First-principles data

1. (1 0 5)-oriented Al2Pt2Ca surface [I4/mmm]: r2SCAN surface energy γ 1.28 J m⁻²
2. (1 1 1)-oriented Gd2Na2Cs4H3F9 surface [Pm-3m]: r2SCAN surface energy γ 0.38 J m⁻²
3. (0001)-oriented Ac3Ge2C12 surface [P-3m1]: r2SCAN+rVV10 surface energy γ 0.24 J m⁻²
4. Nb2C (niobium subcarbide) [P-3m1], (0001) surface: r2SCAN+rVV10 surface energy γ 2.90 J m⁻²
5. (12-32)-oriented Ru7TaTi6 surface [R-3]: r2SCAN surface energy γ 3.03 J m⁻²
6. (0 1 0)-oriented WTa35N18 surface [Cm]: PBEsol surface energy γ 3.18 J m⁻²
7. Ca2InTaO6 [P21/c], (010) surface: r2SCAN surface energy γ 1.41 J m⁻²
8. (1 3 -1)-oriented Bi29In31O surface [Cm]: r2SCAN+rVV10 surface energy γ 0.51 J m⁻²
9. (0001)-oriented Cd4La2K3As3Se4 surface [P-3m1]: r2SCAN surface energy γ 0.43 J m⁻²
10. (1 0 0)-oriented Zr6GeSb surface [P-4]: r2SCAN surface energy γ 1.55 J m⁻²
11. Mo2Se3S4 [C2], (11-2) surface: r2SCAN+rVV10 (remark: may be polar) surface energy γ 0.71 J m⁻²
12. (1 1 2)-oriented MoCaSr2O6 surface [P2_1/c]: r2SCAN surface energy γ 1.04 J m⁻²
13. In2TiWB4O6N4 [P312], (11-22) surface: r2SCAN (remark: perhaps lowered by a distortion) surface energy γ 1.08 J m⁻²
14. Hf6N [Pmma], (302) surface: r2SCAN surface energy γ 2.10 J m⁻²
15. (0 0 1)-oriented SnOsTaHf surface [P4/nmm]: r2SCAN surface energy γ 0.28 J m⁻²
16. (10-14)-oriented TiMgN2 surface [R-3m]: r2SCAN surface energy γ 1.21 J m⁻²
17. MoC (molybdenum monocarbide) [Immm], (0 0 1) surface: PBEsol surface energy γ 2.43 J m⁻²
18. (1 0 5)-oriented Zr2O surface [I4_1/amd]: r2SCAN surface energy γ 1.94 J m⁻²
19. (0001)-oriented Sr3TlNaO4 surface [R-3m]: r2SCAN+rVV10 surface energy γ 0.20 J m⁻²
20. (10-13)-oriented K2Br surface [P6_3/mmc]: r2SCAN+rVV10 surface energy γ 0.19 J m⁻²
21. NaBiS2 [Fdd2], (010) surface: r2SCAN surface energy γ 0.30 J m⁻²
22. (2 1 0)-oriented PtNiSi2 surface [P2_1/m], spin-restricted: r2SCAN surface energy γ 1.63 J m⁻²
23. Ti9N10 [Cmmm], (010) surface: r2SCAN surface energy γ 1.29 J m⁻²
24. HfZr2V2MnGe3 [Pmmn], (001) surface: r2SCAN surface energy γ 1.96 J m⁻²